First-principles data

At the DFT (LDA) level, RuAuCu₄ intermetallic (Pmmm) shows an electronic density of states near the Fermi level (within about 0.2 eV) of 0.638 states/eV per atom. According to DFT-PBEsol, BaPb intermetallic (P1̄) (remark: doubtful: it relaxed to a cell whose proportions differ from the given one's by over 8%) has an electronic density of states near the Fermi level (within about 0.2 eV) of 0.466 states/eV per atom, a polycrystalline shear modulus in the Voigt-Reuss-Hill approximation of 17.09 GPa, a Young's modulus (Voigt–Reuss–Hill average) of 42.60 GPa, an isotropic Poisson ratio (VRH) of 0.246, a longitudinal wave speed c_L in a polycrystal of 2.542 km/s and an isotropic aggregate V_S of 1.474 km/s. At the DFT-r2SCAN level, the lanthanum dysprosium copper silicide LaDyCu₂Si₂ (P3̄m1) (remark: doubtful) shows an electronic density of states near the Fermi level (within about 0.2 eV) of 1.088 states/eV per atom. At the DFT-HSE06 level, the scandium indium telluride ScInTe₂ (R3̄m) shows an electronic density of states near the Fermi level (within about 0.2 eV) of 0.105 states/eV per atom, a polycrystalline shear modulus in the Voigt-Reuss-Hill approximation of 21.95 GPa, a Young's modulus (Voigt–Reuss–Hill average) of 54.31 GPa, a single-crystal elastic constant C11 of 64.17 GPa, a single-crystal elastic constant C12 of 17.32 GPa and a single-crystal elastic constant C13 of 22.11 GPa. At the DFT-PBEsol level, CaLa₂CoBi intermetallic (Imma) (-1% (001) biaxial strain) shows an electronic density of states near the Fermi level (within about 0.2 eV) of 0.652 states/eV per atom, an energy relative to the unstrained structure of 1.897 meV per atom and an average in-plane stress (tensile positive) of -1.092 GPa. At the DFT (LDA) level, Mn₄MgS₃Se₂ (R3m) (remark: not the ground state) shows an electronic density of states near the Fermi level (within about 0.2 eV) of 0.367 states/eV per atom, a spin polarisation of the electronic states near the Fermi level of -68.62 % and a largest local magnetic moment (spin contribution) of 4.660 μ_B. At the DFT-HSE06 level, Mg2ZrCu (Cmcm) shows an electronic density of states near the Fermi level (within about 0.2 eV) of 0.511 states/eV per atom. At the DFT-PBEsol level, the yttrium aluminum silicide Y₂Al₃Si₂ (C2/m) (-3.6% (100) biaxial strain) shows an electronic density of states near the Fermi level (within about 0.2 eV) of 0.296 states/eV per atom, an energy relative to the unstrained structure of 35.26 meV per atom and an average in-plane stress (tensile positive) of -8.799 GPa. According to DFT-PBEsol, ZrCr3Al2C2 (P3m1) has an electronic density of states near the Fermi level (within about 0.2 eV) of 0.658 states/eV per atom, a polycrystalline shear modulus in the Voigt-Reuss-Hill approximation of 120.9 GPa, a Young's modulus (Voigt–Reuss–Hill average) of 294.1 GPa, a single-crystal elastic constant C11 of 323.4 GPa, a single-crystal elastic constant C12 of 80.32 GPa and a single-crystal elastic constant C13 of 109.3 GPa. According to r2SCAN-L, the palladium silver arsenide Pd₅Ag₂As (I4/mmm) (-1.5% (110) biaxial strain) has an electronic density of states near the Fermi level (within about 0.2 eV) of 0.480 states/eV per atom. According to DFT-r2SCAN, the nickel zinc arsenide NiZnAs (F4̄3m) has an electronic density of states near the Fermi level (within about 0.2 eV) of 0.438 states/eV per atom, an average v_F of 6.709 10⁵ m/s, a polycrystalline shear modulus in the Voigt-Reuss-Hill approximation of 29.83 GPa, a Young's modulus (Voigt–Reuss–Hill average) of 82.38 GPa, a single-crystal elastic constant C11 of 149.6 GPa and a single-crystal elastic constant C12 of 97.98 GPa. At the r2SCAN-L level, Sc₂TaCo intermetallic (Imm2) (+1% (010) biaxial strain) shows an electronic density of states near the Fermi level (within about 0.2 eV) of 0.825 states/eV per atom and an average v_F of 2.733 10⁵ m/s. At the DFT-PBEsol level, La₂Au₆Al intermetallic (P3̄m1) (+1.6% strain applied along the [0001] axis) shows an electronic density of states near the Fermi level (within about 0.2 eV) of 0.460 states/eV per atom and a uniaxial stress σ (positive in tension) of 0.730 GPa. According to DFT-r2SCAN, Rb3CrTe4 (I-43m) (-1.5% biaxial strain in the (001) plane) has an electronic density of states near the Fermi level (within about 0.2 eV) of 0.628 states/eV per atom, a spin polarisation of the electronic states near the Fermi level of 98.18 %, a largest local magnetic moment (spin contribution) of 2.390 μ_B, an energy relative to the unstrained structure of 1.502 meV per atom and an average in-plane stress (tensile positive) of -0.409 GPa. At the DFT-PBEsol level, Mn3FePt4 (P2/m) (on the lattice of Mn3FeNi4) shows an electronic density of states near the Fermi level (within about 0.2 eV) of 1.074 states/eV per atom, a spin polarisation of the electronic states near the Fermi level of -1.91 % and a largest local magnetic moment (spin contribution) of 2.823 μ_B. At the DFT-r2SCAN level, the iridium antimonide IrSb (P6₃/mmc) shows an electronic density of states near the Fermi level (within about 0.2 eV) of 0.440 states/eV per atom and an average v_F of 8.046 10⁵ m/s.